Calculations on a neutral Ta vacancy in TaCo2 [R-3m] (under +1% of biaxial strain in the (111) plane, 24-atom cell) with DFT (r2SCAN) yield a near-Fermi-level density of states (DOS, window half-width ≈ 0.4 eV) of 1.056 states/eV per atom, a spin polarisation of the electronic states near the Fermi level of -14.53 %, a net spin magnetisation per cell of 23.39 μB and a largest on-site spin moment of 1.701 μB.

Calculations on a sheet of As2Se3 [C2/m, No. 12] (1 layer thick) with PBE+D3(BJ) yield a calculated direct band gap of 0.935 eV. Experiment gives bulk As2Se3 (phase not stated) a smallest direct gap of 2.2 eV (single crystal, optical absorption and photoconduction).

Calculations on P_C (site 3 of 3) in C3Hf2N3Ti4 [P1, No. 1] (1 in every 6 substituted) with DFT (r2SCAN) yield an a-axis length of 3.161 Å, a b-axis lattice constant of 5.473 Å, a c-axis length of 8.271 Å, an average bond length at the dopant site (6 nearest neighbors) of 2.332 Å and a volume change per atom of 4.125 %.

With SevenNet-l3i5 (machine-learned potential), we obtain for neutral V_Si (site 1 of 2) in O2Si [C2, No. 5] (supercell of 36 atoms, under oxygen-rich conditions) an energy of formation of 5.2 eV.

With DFT-PBEsol, we obtain for GaLaO6Sc2 [R3, No. 146] a density ρ of 5.520 g/cm³, an average nearest-neighbor distance ⟨d_NN⟩ of 2.045 Å, an a-axis length of 5.419 Å, a c-axis length of 14.00 Å and a mean interatomic distance between scandium and its 6 nearest neighbouring atoms of 2.117 Å.

With MACE-MPA-0 (machine-learned potential), we obtain for Pb4Se5Sn [I4/mmm, No. 139] an incompressibility of 44 GPa.

Calculations on Cu_Ni (site 2 of 2) in Cs2I2Ni3P2 [Fmm2, No. 42] (16.7% Cu substitution) with DFT-PBE yield a net spin magnetisation per cell of 0.973 μB and a largest on-site spin moment of 0.130 μB.

Calculations on the (010) surface of NiSi [Pmmn] (8.1 Å film) with MACE-MPA-0 (machine-learned potential) (remark: doubtful) yield a surface energy σ of 1.7 J m-2.

Calculations on ClMg2P [P3m1, No. 156] with SevenNet-l3i5 (machine-learned potential) yield a V/N of 22 Å3/atom.

Calculations on fluorite-type NiSi2 with DFT-PBEsol yield a near-Fermi-level density of states (DOS, window half-width ≈ 0.2 eV) of 0.294 states/eV per atom and an average band velocity magnitude at E_F of 6.676 10⁵ m/s.

Calculations on the (11-20) surface plane of N2TiZr [P-6m2, No. 187] (9.1 Å thick) with DFT-PBEsol yield a near-Fermi-level density of states (DOS, window half-width ≈ 0.2 eV) of 0.538 states/eV per atom.

Calculations on neutral Sb_As in AsS2Sb2 [C2/m, No. 12] (supercell of 30 atoms) with optB88-vdW (remark: doubtful: the average over energy may be far from the value at the Fermi level itself, and can even change the other way) yield a near-Fermi-level density of states (DOS, window half-width ≈ 0.4 eV) of 0.031 states/eV per atom.

With DFT (r2SCAN), we obtain for HfTiSi4 [Amm2] (remark: doubtful: it includes the strain energy of another functional's geometry) a formation energy of -0.5 eV/atom.

Calculations on the (11-20) surface plane of Cd2SeTe [P3m1, No. 156] (4.5 Å thick) with DFT (LDA) yield an electron affinity χ of 3.4 eV.

With DFT (r2SCAN), we obtain for CN2Ti3 [Immm, No. 71] a near-Fermi-level density of states (DOS, window half-width ≈ 0.4 eV) of 0.325 states/eV per atom.

With DFT-PBEsol, we obtain for Ge3Si [P63mc] a V/N of 22 Å3/atom.

Calculations on a neutral Te vacancy (site 2 of 4) in Cd3SeTe2 [P3m1] (36-atom cell, from the pure elements) with revPBE+D3 yield an energy of formation of 2.0 eV.

With DFT (LDA), we obtain for the (100) surface plane of As4Ga2In3P [Imm2, No. 44] (4.2 Å thick) a VBM depth below vacuum of 5.2 eV.

Calculations on the (110) surface plane of cubic BiNa3 (10.8 Å thick) with DFT-PBEsol yield an electron work function of 3.3 eV.

Calculations on the (110) surface plane of zincblende BN (3.8 Å thick) with PW91 (remark: doubtful: it includes the strain energy of another functional's geometry) yield a surface energy σ of 3.0 J m-2.

With r2SCAN+rVV10, we obtain for Cd6S5Se [P-3m1, No. 164] (remark: doubtful) a near-Fermi-level density of states (DOS, window half-width ≈ 0.4 eV) of 0.033 states/eV per atom.

Calculations on the (110) surface plane of Al5IrNi2Ru2 [P4mm, No. 99] (4.2 Å thick) with DFT-PBEsol yield an average nearest-neighbor distance ⟨d_NN⟩ of 2.495 Å, a separation of the film's two opposite outermost atomic planes of 2.285 Å and a minimum interatomic distance of 2.426 Å.

With HSE06@PBE, we obtain for the (11-20) surface plane of MgTe3Zn2 [P3m1, No. 156] (6.5 Å thick) a VBM depth below vacuum of 5.8 eV.

With DFT-PBE, we obtain for NbO4Ti [Cmmm, No. 65] an a-axis length of 6.685 Å, a b-axis lattice constant of 6.826 Å, a c-axis length of 2.985 Å, a density ρ of 4.992 g/cm³, an average nearest-neighbor distance ⟨d_NN⟩ of 2.004 Å and a minimum interatomic distance of 1.988 Å.

With DFT (LDA), we obtain for the (11-20) surface plane of Al2Cu [P-3m1, No. 164] (7.1 Å thick) (remark: doubtful: it includes the strain energy of another functional's geometry) a surface energy σ of 1.3 J m-2.

Calculations on the (001) surface plane of BFe [Cmcm, No. 63] (8.9 Å thick) with DFT (r2SCAN) yield a calculated band gap of 0.0 eV. As measured, bulk BFe (Pnma) has a band gap of 0 eV (a metal, no gap).

With DFT (r2SCAN), we obtain for neutral V_Ru (site 2 of 2) in B8OsRu3 [Amm2, No. 38] (supercell of 36 atoms) a near-Fermi-level density of states (DOS, window half-width ≈ 0.4 eV) of 0.193 states/eV per atom.

With DFT (r2SCAN), we obtain for C2MoSi [P6_3mc, No. 186] an incompressibility of 224 GPa.

Calculations on the (10-10) surface of ZrTi2N3 [P-3m1] (5.3 Å film) with DFT-PBEsol yield an electron work function of 4.1 eV.

With DFT-PBEsol, we obtain for neutral V_Ti in BaO6PbTi2 [P4mm, No. 99] (supercell size: 30 atoms, reference: pure elements) an energy of formation of 12.6 eV.

With DFT-PBE, we obtain for zincblende InN a formation energy of 0.1 eV/atom. When InN (wurtzite, P63mc) is measured, the formation enthalpy is -4.6 kcal/mol (298 K).

Calculations on Ag3CuO2 [R-3m, No. 166] with MACE-MPA-0 (machine-learned potential) yield a V/N of 17 Å3/atom.